DFT results

| formula | system | functional | remark | initial-state Zn 1s core-level binding energy shift relative to the Zn average in the defect-free film [eV] | defect-induced initial-state shift in the Zn 1s binding energy of the same atom [eV] |
|---|---|---|---|---|---|
| amorphous In-Zn-O with In:Zn = 2:1 | Zn atom (bonded to 4 O; 3.60 Å from the defect) at interstitial H (charge -1; as a hydroxyl; nearest metals Zn at 2.1 Å, Zn at 2.4 Å, In at 2.7 Å, In at 2.8 Å and In at 2.9 Å) | r2SCAN | not checked against measurements; a learned potential made the glass; it may ionize in a larger cell; metals trap two of the electrons, and in HSE06 such forms are almost never as stable as charge +1; without the cell's charged background, about 0.2 eV higher per unit of positive charge; with the core hole its sign may differ | 0.06 | 0.08 |
| amorphous oxide with a metal composition of In:Ga:Zn = 1:1:4 | Zn atom (bonded to 4 O; to 5 O without the defect; 2.44 Å from the defect) at an O vacancy with one H 3.6 Å away (charge -1; as H on metal; the missing O was bonded to 2 In and 2 Zn; the metals nearest to the vacant site are In at 1.8 Å, In at 2.1 Å, Zn at 2.3 Å, Zn at 2.4 Å and In at 3.5 Å) | r2SCAN | not checked against measurements; a learned potential made the glass; it may ionize in a larger cell; metals trap two of the electrons, and in HSE06 such forms are almost never as stable as charge +1; without the cell's charged background, about 0.2 eV higher per unit of positive charge; with the core hole its sign may differ | -0.11 | 0.46 |
| amorphous Ga-Zn oxide (Ga:Zn = 1:2) | Zn atom (neighbours O at 1.86, 1.93, 2.15 and 2.16 Å; nearest metal Zn at 2.81 Å; 3.08 Å from the defect) at interstitial H (charge +1; as a hydroxyl; nearest metals Zn at 2.4 Å, Ga at 2.4 Å, Zn at 2.5 Å, Zn at 2.7 Å and Ga at 2.9 Å) | r2SCAN | not checked against measurements; a learned potential made the glass; without the cell's charged background, about 0.2 eV higher per unit of positive charge; with the core hole its sign may differ | 0.34 | 0.44 |
| amorphous oxide with a metal composition of In:Ga:Zn = 1:2:1 | Zn atom (bonded to 5 O; 3.34 Å from the defect) at an O vacancy holding two H (charge 0; as two H on metals; the missing O was bonded to 2 Ga and 1 Zn; nearest metals Ga at 1.7 Å, Zn at 2.6 Å, Ga at 2.6 Å, Ga at 3.1 Å and Ga at 3.1 Å) | r2SCAN | not checked against measurements; a learned potential made the glass; includes a lasting rearrangement of the glass; with the core hole its sign may differ | -0.56 | -0.44 |
| amorphous InGaZnO4 | Zn atom (bonded to 4 O; 3.90 Å from the defect) (the higher in shift of 2 such) at an O vacancy holding one H (charge -1; as H on metal; the missing O was bonded to 2 In, 1 Ga and 1 Zn; nearest metals In at 1.8 Å, Zn at 1.9 Å, Ga at 2.3 Å, In at 2.6 Å and Zn at 3.0 Å) | r2SCAN | not checked against measurements; a learned potential made the glass; it may ionize in a larger cell; metals trap two of the electrons, and in HSE06 such forms are almost never as stable as charge +1; without the cell's charged background, about 0.2 eV higher per unit of positive charge; with the core hole its sign may differ | -0.16 | -0.28 |
| amorphous In-Ga-Zn oxide (In:Ga:Zn = 3:1:2) | Zn atom (bonded to 4 O; 2.50 Å from the defect) at an O vacancy holding two H (charge +2; as one H on metal and a hydroxyl; the missing O was bonded to 1 In and 2 Zn; nearest metals Zn at 1.9 Å, Zn at 2.0 Å, In at 2.1 Å, In at 3.3 Å and Ga at 3.4 Å) | r2SCAN | not checked against measurements; a learned potential made the glass; without the cell's charged background, about 0.2 eV higher per unit of positive charge; with the core hole its sign may differ | 0.22 | 0.17 |
| amorphous In-Zn-O with In:Zn = 1:2 | Zn atom (bonded to 4 O; 3.89 Å from the defect) at interstitial H (charge -1; as H on metal; nearest metals Zn at 1.8 Å, In at 1.9 Å, In at 2.3 Å, Zn at 2.8 Å and Zn at 3.2 Å) | r2SCAN | not checked against measurements; a learned potential made the glass; usually not the lowest form at this charge; includes a lasting rearrangement of the glass; without the cell's charged background, about 0.2 eV higher per unit of positive charge; with the core hole its sign may differ | 0.00 | -0.03 |
| amorphous Ga-Zn-O with Ga:Zn = 2:1 | Zn atom (bonded to 4 O; to 5 O without the defect; 2.46 Å from the defect) at an O vacancy holding two H (charge +2; as one H on metal and a hydroxyl; the missing O was bonded to 2 Ga and 2 Zn; nearest metals Ga at 1.7 Å, Ga at 2.3 Å, Zn at 2.4 Å, Zn at 2.5 Å and Ga at 3.5 Å) | r2SCAN | not checked against measurements; a learned potential made the glass; without the cell's charged background, about 0.2 eV higher per unit of positive charge; with the core hole its sign may differ | 0.36 | 0.16 |